Computed values

monoclinic W2Nb2CN3 (#6) by HSE06 => calculated band gap 0.00 eV
cubic Cr2W (#227) by r2SCAN+rVV10 => calculated band gap 0.00 eV